Calculated properties

crystal & space group & system & theory & remark & result \\
\hline
bare Ru(0001) surface & - & reaction MoCl5 → MoCl4* + Cl* at a full inhibitor layer of bis(dimethylamino)dimethylsilane (bound by SiMe2(NMe2)2 → SiC6H17N2* + ½ H2; 1.9 per nm²), less one molecule per cell,, 1.57 nm² cell & r2SCAN+rVV10 & - & d$_{TS}$(Mo–Cl), reacting atoms 3.05 angstrom; d$_{TS}$(Cl–Ru), reacting atoms 2.44 angstrom \\
TaSi$_{2}$ & P6$_{2}$22, hexagonal & vacancy-assisted Co migration, on Ta's site, paired with a vacancy of Ta, rich limits set by the pure elements or spontaneous vacancies, ignoring other compounds & RPBE on r2SCAN geometries & the same calculation in r2SCAN missed its lab check; an upper bound; a lower path may be missing; diffusion in real samples may be far faster & activation energy of diffusion with equilibrium vacancies, Ta-rich 7.83 eV; activation energy of diffusion with equilibrium vacancies, Si-rich 6.50 eV \\
amorphous Ga-Zn oxide (Ga:Zn = 2:1) & - & Zn atom (bonded to 4 O; 2.79 Å from the defect) at interstitial H (charge -1; as a hydroxyl; nearest metals Zn at 2.4 Å, Zn at 2.5 Å, Zn at 2.6 Å, Zn at 2.8 Å and Ga at 2.8 Å) & r2SCAN & such values missed their lab check; a learned potential made the glass; metals trap two of the electrons, and in HSE06 such forms are almost never as stable as charge +1; includes a lasting rearrangement of the glass & ⁶⁷Zn NQCC (C_Q) 11.7 MHz; EFG asymmetry parameter η 0.79 \\
monoclinic HfO2 & P21/c & interstitial Cu, net spin 0 μB at charge +1 and 1 μB at charge 0 & r2SCAN & one charge is never the lowest (negative U); this method missed its lab check & donor level (+/0) above E$_{v}$ 4.15 eV; donor level (+/0) below E$_{c}$ 0.43 eV \\
Al$_{0.25}$Ga$_{0.75}$N(0001) with an overlayer of Al$_{2}$O$_{3}$ & - & O atom (bonded to 3 Al at 1.82 to 1.95 Å; 5.2 Å from the defect's centre; 3.3 Å into the amorphous Al2O3 from the interface at the Ga face (0001) of Al0.25Ga0.75N) at an O vacancy (charge +2; 4.8 Å into the amorphous Al2O3 from the interface at the Ga face (0001) of Al0.25Ga0.75N) in a stack & HSE06 & one small model of the interface; the glass has partly ordered; includes a wider rearrangement of the stack & IAO atomic charge of oxygen in the electronic ground state -0.87 e \\
bcc W(110)/W(110) interface with 12.3 × 10¹⁴ C atoms/cm² between the two sides & - & listed from the bottom up, close-packed rows parallel & PBEsol + Landauer transport & the same calculation in r2SCAN missed its lab check on sharp joins of pure metals; an idealized interface & Sharvin-corrected specific resistance 1.26 fΩ m²; mean probability of electron backscattering at the interface 52.8 %; areal Landauer conductance 0.4204 ×10¹⁵ S/m² \\
non-crystalline In–Ga–Zn oxide with [In]:[Ga]:[Zn] = 1:3:2 & - & O atom (neighbours Ga at 1.86 Å (which has 4 O), Ga at 1.88 Å (4 O), Zn at 1.95 Å (4 O); 2.39 Å from the defect) at an O vacancy (charge 0; the missing O was bonded to 2 In, 1 Ga and 1 Zn; nearest metals In at 1.8 Å, In at 1.9 Å, Ga at 2.2 Å, Zn at 2.5 Å and Ga at 3.6 Å) & LAK on r2SCAN geometries & such values missed their lab check; a learned potential made the glass & ¹⁷O C_Q 5.15 MHz; EFG asymmetry parameter η 0.29 \\
Si$_{2}$H$_{6}$(ads) → SiH$_{3}$SiH$_{2}$(ads) + H(ads) on Mo(110) at a N(CH$_{3}$)$_{2}$ precoverage of 2.7 nm⁻² & - & 1.12 nm² cell & rev-vdW-DF2 & this method missed its lab check on clean surfaces' barriers; the layer rearranges into a higher form than its reference, and a lower one may exist; an adsorbate has partly split; an adsorbed state may be short-lived; no saddle was found on the path; a reactant or product has no intact minimum; further bonds break past the saddle & maximum of the proposed path's energy profile (separately adsorbed products set to zero) 3.57 eV \\
InGaZnO$_{4}$ quenched into the amorphous state at 3 K ps⁻¹ & - & O atom (bonded to 2 Ga and 1 Zn; 3.48 Å from the defect) at an O vacancy (charge +2; the missing O was bonded to 1 In and 2 Ga; nearest metals Ga at 2.2 Å, In at 2.5 Å, Ga at 2.7 Å, Ga at 3.2 Å and In at 3.7 Å) & r2SCAN & such values missed their lab check; a learned potential made the glass; includes a lasting rearrangement of the glass & ¹⁷O C_Q 4.95 MHz; EFG asymmetry parameter η 0.47 \\
substitutional S on the Sc site at the Σ5 (310)[001] symmetric tilt grain boundary in L1₂-ordered Al$_{3}$Sc & - & substituting for Sc 2.4 Å from the boundary plane, one solute atom per 1.06 nm² & r2SCAN & not checked against measurements; the solute relaxes over 1 Å off that site & energy of the segregated solute minus that of the solute on a substitutional site in bulk Al$_{3}$Sc -1.55 eV \\
anion dissociation (BeF$_{2}$⁻ → BeF + F⁻, gas phase) & - & - & ωB97M-V//ωB97X-D3(BJ) & not checked against measurements; the ion is at best metastable & fragmentation energy at 0 K 3.77 eV \\
decomposition of surface-bound CH$_{3}$C(C)C(CH)CH$_{3}$ to CH$_{3}$C(C)C(C)CH$_{3}$* and H* on Ru/Si-terminated CsCl-type RuSi (110) & - & - & harmonic transition-state theory on r2SCAN+rVV10//rev-vdW-DF2 & the same calculation in rev-vdW-DF2 missed its lab check on barriers & log10 of the forward rate constant in s⁻¹ at 200 °C 9.9; log10 of the forward rate constant in s⁻¹ at 300 °C 10.5; log10 of the forward rate constant in s⁻¹ at 400 °C 10.9; log10(k$_{rev}$/s⁻¹) at 300 °C, per site at unit coverages 9.6 \\